Simulation summary

r2SCAN+rVV10 run on a shorted capacitor of tetragonal (P4mm) BaTiO3 (001) between LaO-ended LaNiO3(001) electrodes, 17 cation planes thick, ending in TiO2, cubic perovskite LaNiO3 strained to fit the film, abrupt single-domain model, at the interface that the polarization points away from (remark: not checked against measurements) finished: number of contacts from film Ti to electrode La, normalized by interface area = 25.4 per nm², closest Ti(film)···La(electrode) contact = 3.47 Å, average length of interfacial contacts between Ti atoms of the film and La atoms of the electrode = 3.47 Å, number of contacts from film Ba to electrode La, normalized by interface area = 6.4 per nm², closest Ba(film)···La(electrode) contact = 4.05 Å, average length of interfacial contacts between Ba atoms of the film and La atoms of the electrode = 4.05 Å